DFT results

beryllium selenide (P4₂/mnm) by r2SCAN meta-GGA -> average phonon frequency of the Be atoms 466 cm⁻¹, average phonon frequency of the Se atoms 165 cm⁻¹
Ta₂Zr₃C₅ (R3̄m) by r2SCAN meta-GGA -> average phonon frequency of the Zr atoms 219 cm⁻¹, average phonon frequency of the Ta atoms 139 cm⁻¹, average phonon frequency of the C atoms 561 cm⁻¹
barium aluminum niobate (Fm3̄m) by r2SCAN meta-GGA -> average phonon frequency of the Ba atoms 128 cm⁻¹, average phonon frequency of the Al atoms 341 cm⁻¹, average phonon frequency of the Nb atoms 259 cm⁻¹, average phonon frequency of the O atoms 415 cm⁻¹
Al₂Ta₃C (P4₁32) by r2SCAN meta-GGA -> average phonon frequency of the Ta atoms 145 cm⁻¹, average phonon frequency of the Al atoms 301 cm⁻¹, average phonon frequency of the C atoms 610 cm⁻¹
C10H14B2Cl4MnN2O4 (P-1) by r2SCAN+rVV10 -> average phonon frequency of the N atoms 798 cm⁻¹, average phonon frequency of the H atoms 1683 cm⁻¹, average phonon frequency of the Mn atoms 143 cm⁻¹, average phonon frequency of the B atoms 885 cm⁻¹, average phonon frequency of the C atoms 856 cm⁻¹, average phonon frequency of the O atoms 477 cm⁻¹
Mo₅B₂P (I4/mcm) by r2SCAN meta-GGA -> average phonon frequency of the Mo atoms 181 cm⁻¹, average phonon frequency of the B atoms 529 cm⁻¹, average phonon frequency of the P atoms 315 cm⁻¹
Sn₂MnSr₂O₈ (C2/m) by r2SCAN+U -> average phonon frequency of the Sr atoms 144 cm⁻¹, average phonon frequency of the Mn atoms 343 cm⁻¹, average phonon frequency of the Sn atoms 205 cm⁻¹, average phonon frequency of the O atoms 438 cm⁻¹
FeMnBiSrO₆ (R3) by r2SCAN+U -> average phonon frequency of the Sr atoms 142 cm⁻¹, average phonon frequency of the Bi atoms 93 cm⁻¹, average phonon frequency of the Mn atoms 335 cm⁻¹, average phonon frequency of the Fe atoms 251 cm⁻¹, average phonon frequency of the O atoms 390 cm⁻¹
Al₁₇Mg₂ (R3̄m) by r2SCAN meta-GGA -> average phonon frequency of the Mg atoms 130 cm⁻¹, average phonon frequency of the Al atoms 215 cm⁻¹
Ru₂Ba₆ON₆ (R3̄) by r2SCAN meta-GGA -> average phonon frequency of the Ba atoms 88 cm⁻¹, average phonon frequency of the Ru atoms 173 cm⁻¹, average phonon frequency of the O atoms 261 cm⁻¹, average phonon frequency of the N atoms 343 cm⁻¹
inverse perovskite Ba₃SiO by r2SCAN+rVV10 -> average phonon frequency of the Ba atoms 79 cm⁻¹, average phonon frequency of the Si atoms 168 cm⁻¹, average phonon frequency of the O atoms 244 cm⁻¹
Zn₂₃Ho₆ (Fm3̄m) by r2SCAN meta-GGA -> average phonon frequency of the Ho atoms 99 cm⁻¹, average phonon frequency of the Zn atoms 140 cm⁻¹